Calculated properties

Cs4TlBr5 in I4, No. 79 was studied in r2SCAN+rVV10, where its density of states effective mass for electrons equals 4.4 m_0, its conduction band effective density of states Nc at 300 K equals 2.3e+20 cm^-3, its energy separation to the next conduction band equals 0.53 eV, its effective mass of holes equals 2.3 m_0, its effective hole mass for density of states calculations equals 6.5 m_0 and its effective valence band density of states (300 K) equals 4.2e+20 cm^-3. RbCrP2O7 in P21/c was studied in r2SCAN+U, where its density of states effective mass for electrons equals 5.9 m_0, its conduction band effective density of states Nc at 300 K equals 3.6e+20 cm^-3, its ΔE to next CB (same spin) equals 0.00 eV, its effective mass of holes equals 9.0 m_0, its effective hole mass for density of states calculations equals 13 m_0 and its effective valence band density of states (300 K) equals 1.2e+21 cm^-3. Cs4BeH6 in Cm was studied in r2SCAN+rVV10, where its density of states effective mass for electrons equals 3.2 m_0, its conduction band effective density of states Nc at 300 K equals 1.5e+20 cm^-3, its energy separation to the next conduction band equals 0.37 eV, its effective mass of holes equals 5.0 m_0, its effective hole mass for density of states calculations equals 8.5 m_0 and its effective valence band density of states (300 K) equals 6.2e+20 cm^-3. Within r2SCAN+U, Rb2VO(P2O7) in P2_12_12_1, No. 19 is found to have a density of states effective mass for electrons of 15 m_0, a conduction band effective density of states Nc at 300 K of 1.5e+21 cm^-3, a ΔE to next CB (same spin) of 0.00 eV, an absolute energy difference between the majority- and minority-spin conduction band edges of 0.71 eV, an effective mass of holes of 28 m_0 and an effective hole mass for density of states calculations of 11 m_0. KNa2NiO2 in I4/mmm, No. 139 was studied in DFT (r2SCAN), where its density of states effective mass for electrons equals 19 m_0, its conduction band effective density of states Nc at 300 K equals 2e+21 cm^-3, its ΔE to next CB (same spin) equals 0.72 eV, its effective mass of holes equals 9.3 m_0, its effective hole mass for density of states calculations equals 7.7 m_0 and its effective valence band density of states (300 K) equals 5.4e+20 cm^-3. Rb2CaCeSe4 in P2/m was studied in r2SCAN+rVV10, where its density of states effective mass for electrons equals 34 m_0, its conduction band effective density of states Nc at 300 K equals 4.9e+21 cm^-3, its energy separation to the next conduction band equals 0.00 eV, its effective mass of holes equals 1.3 m_0, its effective hole mass for density of states calculations equals 1.4 m_0 and its effective valence band density of states (300 K) equals 4e+19 cm^-3. C12H12N2O2S2 in P21/c was studied in r2SCAN+rVV10, where its density of states effective mass for electrons equals 8.7 m_0, its conduction band effective density of states Nc at 300 K equals 6.5e+20 cm^-3, its energy separation to the next conduction band equals 0.00 eV, its effective mass of holes equals 4.6 m_0, its effective hole mass for density of states calculations equals 6.0 m_0 and its effective valence band density of states (300 K) equals 3.7e+20 cm^-3. Within r2SCAN+U, Bi2NiAlO6 in R3, No. 146 is found to have a density of states effective mass for electrons of 5.2 m_0, a conduction band effective density of states Nc at 300 K of 2.9e+20 cm^-3, a ΔE to next CB (same spin) of 3.27 eV, an effective mass of holes of 3.7 m_0, an effective hole mass for density of states calculations of 6.8 m_0 and an effective valence band density of states (300 K) of 4.4e+20 cm^-3. Within r2SCAN+rVV10, K3GdAs2S8 in C2/c is found to have a density of states effective mass for electrons of 0.98 m_0, a conduction band effective density of states Nc at 300 K of 2.4e+19 cm^-3, a ΔE to next CB (same spin) of 0.29 eV, an absolute energy difference between the majority- and minority-spin conduction band edges of 0.00 eV, an effective mass of holes of 1.4 m_0 and an effective hole mass for density of states calculations of 1.3 m_0. Within r2SCAN+rVV10, C28H18Br4CoF2N2O2 in C2 is found to have a density of states effective mass for electrons of 6.6 m_0, a conduction band effective density of states Nc at 300 K of 4.2e+20 cm^-3, a ΔE to next CB (same spin) of 0.41 eV, an absolute energy difference between the majority- and minority-spin conduction band edges of 0.38 eV, an effective hole mass for density of states calculations of 12 m_0 and an effective valence band density of states (300 K) of 9.8e+20 cm^-3. Within r2SCAN+U, Ba2CrO3F in P4/nmm, No. 129 is found to have a density of states effective mass for electrons of 8.5 m_0, a conduction band effective density of states Nc at 300 K of 6.2e+20 cm^-3, a ΔE to next CB (same spin) of 0.00 eV, an effective mass of holes of 3.4 m_0, an effective hole mass for density of states calculations of 5.8 m_0 and an effective valence band density of states (300 K) of 3.5e+20 cm^-3. Within r2SCAN+rVV10, C7H7ClN2 in Cc, No. 9 is found to have a density of states effective mass for electrons of 2.9 m_0, a conduction band effective density of states Nc at 300 K of 1.3e+20 cm^-3, an energy separation to the next conduction band of 0.54 eV, an effective mass of holes of 6.2 m_0, an effective hole mass for density of states calculations of 6.7 m_0 and an effective valence band density of states (300 K) of 4.4e+20 cm^-3. Within r2SCAN+rVV10, Cs2Bi2PuS6 in C2/m, No. 12 is found to have a density of states effective mass for electrons of 11 m_0, a conduction band effective density of states Nc at 300 K of 8.9e+20 cm^-3, a ΔE to next CB (same spin) of 0.16 eV, an effective mass of holes of 1.1 m_0, an effective hole mass for density of states calculations of 1.2 m_0 and an effective valence band density of states (300 K) of 3.3e+19 cm^-3. Within r2SCAN+rVV10, BaCeAlS4 in P2_1/m, No. 11 is found to have a density of states effective mass for electrons of 30 m_0, a conduction band effective density of states Nc at 300 K of 4.2e+21 cm^-3, a ΔE to next CB (same spin) of 0.01 eV, an effective hole mass for density of states calculations of 22 m_0, an effective valence band density of states (300 K) of 2.6e+21 cm^-3 and a separation of the two highest valence bands in the VBM spin channel of 0.02 eV. Within r2SCAN+rVV10, Cd(SeH)Br in C2/m, No. 12 is found to have a density of states effective mass for electrons of 0.32 m_0, a conduction band effective density of states Nc at 300 K of 4.4e+18 cm^-3, an energy separation to the next conduction band of 0.75 eV, an effective mass of holes of 0.80 m_0, an effective hole mass for density of states calculations of 1.2 m_0 and an effective valence band density of states (300 K) of 3.4e+19 cm^-3. Within r2SCAN+rVV10, CsLi2Br3 in Immm is found to have a density of states effective mass for electrons of 0.37 m_0, a conduction band effective density of states Nc at 300 K of 5.7e+18 cm^-3, an energy separation to the next conduction band of 0.84 eV, an effective mass of holes of 1.2 m_0, an effective hole mass for density of states calculations of 1.3 m_0 and an effective valence band density of states (300 K) of 3.6e+19 cm^-3. Within DFT (r2SCAN), Ag2TaSbO6 in Fm-3m is found to have a density of states effective mass for electrons of 0.34 m_0, a conduction band effective density of states Nc at 300 K of 4.9e+18 cm^-3, an energy separation to the next conduction band of 1.80 eV, an effective mass of holes of 2.6 m_0, an effective hole mass for density of states calculations of 5.2 m_0 and an effective valence band density of states (300 K) of 3e+20 cm^-3. Na3Np4O12 in C2/c, No. 15 was studied in DFT (r2SCAN), where its density of states effective mass for electrons equals 8.9 m_0, its conduction band effective density of states Nc at 300 K equals 6.7e+20 cm^-3, its ΔE to next CB (same spin) equals 0.06 eV, its effective mass of holes equals 23 m_0, its effective hole mass for density of states calculations equals 16 m_0 and its effective valence band density of states (300 K) equals 1.5e+21 cm^-3. Within DFT (r2SCAN), Sr4Al6MoO16 in I-4m2, No. 119 is found to have a density of states effective mass for electrons of 6.0 m_0, a conduction band effective density of states Nc at 300 K of 3.7e+20 cm^-3, an energy separation to the next conduction band of 0.16 eV, an effective mass of holes of 2.0 m_0, an effective hole mass for density of states calculations of 1.9 m_0 and an effective valence band density of states (300 K) of 6.5e+19 cm^-3. Within r2SCAN+rVV10, HgPoCl in C2/m is found to have a density of states effective mass for electrons of 0.26 m_0, a conduction band effective density of states Nc at 300 K of 3.4e+18 cm^-3, an energy separation to the next conduction band of 1.20 eV, an effective mass of holes of 0.19 m_0, an effective hole mass for density of states calculations of 0.83 m_0 and an effective valence band density of states (300 K) of 1.9e+19 cm^-3. KSr2AcTe4 in P2/m, No. 10 was studied in r2SCAN+rVV10, where its density of states effective mass for electrons equals 0.64 m_0, its conduction band effective density of states Nc at 300 K equals 1.3e+19 cm^-3, its energy separation to the next conduction band equals 1.62 eV, its effective mass of holes equals 0.87 m_0, its effective hole mass for density of states calculations equals 1.2 m_0 and its effective valence band density of states (300 K) equals 3.1e+19 cm^-3. Within r2SCAN+rVV10, K4SI2 in I4/mmm is found to have a density of states effective mass for electrons of 0.40 m_0, a conduction band effective density of states Nc at 300 K of 6.4e+18 cm^-3, an energy separation to the next conduction band of 1.51 eV, an effective mass of holes of 1.6 m_0, an effective hole mass for density of states calculations of 4.9 m_0 and an effective valence band density of states (300 K) of 2.7e+20 cm^-3. Rb3NdTm2O6 in C2/m, No. 12 was studied in DFT (r2SCAN), where its density of states effective mass for electrons equals 1.3 m_0, its conduction band effective density of states Nc at 300 K equals 3.6e+19 cm^-3, its energy separation to the next conduction band equals 0.89 eV, its effective mass of holes equals 2.9 m_0, its effective hole mass for density of states calculations equals 9.0 m_0 and its effective valence band density of states (300 K) equals 6.8e+20 cm^-3. Tl3Fe2Cl9 in P-3m1, No. 164 was studied in r2SCAN+U+rVV10, where its density of states effective mass for electrons equals 9.4 m_0, its conduction band effective density of states Nc at 300 K equals 7.2e+20 cm^-3, its ΔE to next CB (same spin) equals 0.03 eV, its effective mass of holes equals 1.5 m_0, its effective hole mass for density of states calculations equals 3.1 m_0 and its effective valence band density of states (300 K) equals 1.3e+20 cm^-3.